Simulation summary

formula	symmetry	case	theory	remark	substitution energy [eV]
MnPd5As	#123	Ge substitutional on As, 1/4 substitution	GGA-PBEsol	-	-0.16
Ge11Si5	#1	As substitutional on Ge (site 1 of 11), 1/44 substitution	LAK	doubtful: it includes the strain energy of another functional's geometry	0.71
Zr5Si4	P63/mcm	In substituting for Si (13-fold site), 1 in 16	r2SCAN+SOC	doubtful: it includes the strain energy of another functional's geometry	1.17
Y3Cu3Sb4	#220	Ge substitutional on Sb, 1/16 substitution	PET-MAD-S 1.6 (machine-learned potential)	-	0.68
V3S4	P63/m	Mn substituting for V, 1 in 12	r²SCAN	doubtful: the cells may be in different spin or electronic states, so their differences needn't come from the stated change	-1.32
chalcopyrite CdSiAs2	I-42d	Ag substituting for Si, 1 in 8	MACE-MPA-0 (machine-learned potential)	-	1.57
TaRh4Al5	P4/mmm	Zn substituting for Al (site 1 of 3), 1 in 20	PET-OMat-S (machine-learned potential)	-	0.96
In5AsSb4	I-4	Sn substituting for Sb, 1 in 12	GGA-PBEsol	doubtful	0.73
behoite (BeH2O2)	-	Au substitutional on Be, 1/8 substitution	LDA	doubtful: it includes the strain energy of another functional's geometry	8.75
Cd3HgZn4S8	#6	Li substitutional on Zn (site 1 of 4), 1/8 substitution	SevenNet-0 (machine-learned potential)	-	-0.26
TiPdNi2Ge2	#99	Ga substitutional on Ge (next to 4 Ni, 4 Pd and 1 Ti), 1/8 substitution	GGA-PBEsol	-	0.10
L12 TiPt3	-	Cd substitutional on Ti, 1/8 substitution	r2SCAN+SOC	doubtful	1.63
Cs2PtH4	P42/mnm	Ag substituting for Pt, 1 in 4	r²SCAN	-	3.16
Nb2O5	P-1	Ge substituting for Nb, 1 in 8	r²SCAN	-	6.37
double perovskite NaLa2RuO6	-	Re substitutional on Ru, 1/4 substitution	r2SCAN+rVV10	not the ground state	-1.80
Ti4VC2N3	#160	S substitutional on N (site 3 of 3), 1/12 substitution	HSE	doubtful: it includes the strain energy of another functional's geometry	1.46
Ru2B3	P63/mmc	Nb substituting for Ru, 1 in 16	PET-OMat-S (machine-learned potential)	-	0.64
Au2Cu2Sn	I4mm	Cd substituting for Au (10-fold site), 1 in 10	r²SCAN	-	0.21
CaSnS2	#129	Pb substitutional on Sn, 1/8 substitution	MACE-MPA-0 (machine-learned potential)	-	-0.23
BaIrNiSi2	#119	Ru substitutional on Ir, 1/5 substitution	PET-OMat-S (machine-learned potential)	-	0.36
BaCaS2	P63/mmc	Pb substituting for Ca, 1 in 8	GGA-PBEsol	-	3.29
MgCd3Te4	#215	Bi substitutional on Te, 1/16 substitution	AM05	doubtful: it includes the strain energy of another functional's geometry	2.17
GdIr2	Fd-3m	Hf substituting for Gd, 1 in 8	GGA-PBEsol	-	0.57
Pt3Ni3Ge2Si4	Pmm2	Ga substituting for Si (site 3 of 4), 1 in 16	PET-OMat-S (machine-learned potential)	-	-0.14